(010) YF3 surface, ligand transfer F* + Sn(acac)2 → acac* + SnF(acac), which hands acac to a top Y atom (originally bonded to 8 F), 1.66 nm² surface cell
functional: rev-vdW-DF2//r²SCAN+rVV10
remark: not checked against measurements
energy of the deepest well located, relative to the separated reactants: -1.46 eV
energy of the separated products relative to the most strongly bound state found: 1.26 eV

α-AlF3(11-20), ligand transfer F* + AlCl(CH3)2 → CH3* + AlFCl(CH3), which hands CH3 to a top Al atom (originally bonded to 5 F), 1.39 nm² cell
functional: RPBE//r²SCAN+rVV10
remark: not checked against measurements
energy of the deepest well located, relative to the separated reactants: -1.61 eV
energy of the separated products relative to the most strongly bound state found: 1.55 eV

fluorinated α-Al2O3(0001), θ(F) = 10.2 nm⁻², ligand transfer F* + SiHCl(CH3)2 → Cl* + SiHF(CH3)2, which hands Cl to a top Al atom (originally bonded to 2 O and 2 F), 1.37 nm² surface cell
functional: rev-vdW-DF2//r²SCAN+rVV10
remark: not checked against measurements; the starting site has a lower form
energy of the deepest well located, relative to the separated reactants: -1.09 eV
energy of the separated products relative to the most strongly bound state found: 0.93 eV

non-crystalline GaF3, ligand transfer F* + SiHCl(CH3)2 → Cl* + SiHF(CH3)2, which hands Cl to a top Ga atom (originally bonded to 5 F), 1.39 nm² surface cell
functional: HSE06-D3(BJ)//r²SCAN+rVV10
remark: not checked against measurements; one site of one small amorphous model
energy of the deepest well located, relative to the separated reactants: -1.36 eV
energy of the separated products relative to the most strongly bound state found: 0.61 eV

fluorinated (-111) facet of m-ZrO2 carrying 18.0 F per square nanometre, ligand transfer F* + AlCl(CH3)2 → Cl* + AlF(CH3)2, which hands Cl to a top Zr atom (originally bonded to 5 F and 3 O; already with 1 Cl in place of as many F), 1.33 nm² surface cell
functional: ωB97M-V//r²SCAN+rVV10
remark: not checked against measurements; the starting surface has a lower form; the surface is metastable, as it has a lower form
energy of the deepest well located, relative to the separated reactants: -1.90 eV

(110) MgF2 surface, ligand transfer F* + SiCl(CH3)3 → Cl* + SiF(CH3)3, which hands Cl to a top Mg atom (originally bonded to 5 F), 1.58 nm² surface cell
functional: r²SCAN+rVV10
remark: not checked against measurements
energy of the deepest well located, relative to the separated reactants: -1.46 eV

F-covered amorphous HfO2 (6.7 F atoms/nm²), ligand transfer F* + Al(C2H5)3 → C2H5* + AlF(C2H5)2, which hands C2H5 to a top Hf atom (originally bonded to 5 F and 1 O), 1.19 nm² surface cell
functional: ωB97M-V//r²SCAN+rVV10
remark: not checked against measurements; one patch of a glass that a learned potential made; the surface is metastable, as it has a lower form
energy of the deepest well located, relative to the separated reactants: -1.97 eV
energy of the separated products relative to the most strongly bound state found: 2.10 eV

(110) ZnF2 surface, ligand transfer F* + GaCl3 → Cl* + GaFCl2, which hands Cl to a top Zn atom (originally bonded to 5 F), 1.65 nm² surface cell
functional: HSE06-D3(BJ)//r²SCAN+rVV10
remark: not checked against measurements
energy of the deepest well located, relative to the separated reactants: -2.16 eV
energy of the separated products relative to the most strongly bound state found: 2.28 eV